Crystal, Space group, System, Method, Remark, Ionization potential [eV]
rhombohedral ordered AlP0.5As0.5, R3m, "(11-20) surface, film 11.9 angstroms in thickness", PBE+D3(BJ), -, 5.60
A-La2O3, -, "(001) surface, film 18.1 angstroms in thickness", HSE06, -, 6.41
Mo2SSe3, C2/m, "sheet, 1 layer", LDA, doubtful, 5.87
CdSb-type ZnAs, -, "(001) surface, film 11.5 angstroms in thickness", SCAN, -, 4.91